Calculated properties

HSE06-D3(BJ)//r²SCAN+rVV10 gives the reaction Cl* + H* → HCl(g) (recombinative desorption) at neighbouring atoms of two dimers in one row (Ge-Cl and Ge-H) on Ge monolayer on Si(001)-(2×1), bare except at the reaction site (2.36 nm² cell) (remark: r2SCAN+rVV10 missed its lab check on barriers) an Ea of 1.29 eV, a reverse reaction barrier relative to the adsorbed product state of 0.01 eV and an overall reaction barrier, maximum energy rise from any state to a subsequent state, including product desorption of 1.71 eV. HSE06-D3(BJ)//r²SCAN+rVV10 predicts that the etch step (*O)3Si(NH2) + H2O(g) → (*O)2Si(NH2)(OH) + *OH (H2O breaking the Si-O back bond) on α-cristobalite SiO2(101) with 4.9 single silanols per nm² (1.63 nm² cell) (remark: r2SCAN+rVV10 missed its lab check on barriers) has a barrier height ΔE‡ above the adsorbed pre-reaction complex of 1.67 eV, an ETS (relative to separated reactants) of 1.10 eV and a ΔE‡_rev of 0.56 eV. r²SCAN+rVV10 predicts that the reaction Ta(NMe2)5 → Ta(NMe2)4* + NMe2* (dissociative adsorption) on adsorbate-free Ir(111) (1.02 nm² cell) (remark: this method missed its lab check on barriers; crowded by its periodic images) has a ΔE‡ (from the adsorbed state) of 0.04 eV, a TS energy vs. separated reactants of -2.11 eV, a backward reaction barrier of 0.79 eV and an overall reaction barrier, maximum energy rise from any state to a subsequent state of 0.04 eV. rev-vdW-DF2//r²SCAN+rVV10 predicts that the ligand transfer F* + TiCl4 → Cl* + TiFCl3, which hands Cl to a top Al atom (originally bonded to 5 F) on α-AlF3(11-20) surface (1.39 nm² cell) (remark: r2SCAN+rVV10 missed its lab check on barriers; a higher saddle may lie on the way; a ligand has nearly transferred in the adsorbed state; a lower path may exist) has a barrier height measured from the adsorbed state of 0.43 eV. r²SCAN on r²SCAN+rVV10 geometries predicts that the reaction Si-N + H2S → Si-SH + H-N of one molecule with one Si-N bond in Si3N4 in non-crystalline form (at one 1.81 Å bond picked as typical, with the attacked Si bonded to 4 N, and the leaving N to 3 Si at angles of 114° and 125° to the bond) (remark: barely checked against measurements; a learned potential made the glass; other bonds change too; probably about 0.2 eV too low, to judge by coupled cluster on molecules; the highest of 2 saddles; includes the molecule's move from another atom, where it may react more easily; a higher saddle may lie on the way) has an activation energy Ea from the lowest-energy pre-reaction state at the bond of 1.01 eV. RPBE//r²SCAN+rVV10 gives the reaction NH2* + H* → NH3(g) (recombinative desorption) at two neighbouring top atoms (Sc-NH2 and Ga-H) on H/GaN(0001), with the reaction site excluded from the H coverage (H on three top atoms in four, 1.05 nm² cell) (remark: r2SCAN+rVV10 missed its lab check on barriers; the surface rearranged as it relaxed) an Ea of 1.87 eV, a reverse reaction barrier relative to the adsorbed product state of 0.72 eV and an overall reaction barrier, maximum energy rise from any state to a subsequent state, including product desorption of 2.19 eV. ωB97M-V//r²SCAN+rVV10 with a CCSD(T) cluster correction predicts that the reaction H(g) + H* → H2(g) (abstraction by a radical) at a surface C atom on H-covered diamond(001)-2×1 (1.01 nm² cell) (remark: r2SCAN+rVV10 missed its lab check on barriers) has a ΔE‡ (from the adsorbed state) of 0.38 eV, a TS energy vs. separated reactants of 0.42 eV, a reverse reaction barrier relative to the adsorbed product state of 0.39 eV and an overall reaction barrier, maximum energy rise from any state to a subsequent state, including product desorption of 0.42 eV. rev-vdW-DF2//r²SCAN+rVV10 gives the reaction Cl* + PH2(tBu) → PH(tBu)* + HCl (PH2(tBu) = (tert-butyl)phosphine) on Si(100) (2×1) reconstructed surface with every dimer atom capped by one Cl (1.18 nm² cell) (remark: r2SCAN+rVV10 missed its lab check on barriers; a higher saddle may lie on the way; the saddle may be that of another motion) a barrier height measured from the adsorbed state of 1.08 eV and an apparent activation energy relative to the separated reactants of 0.81 eV.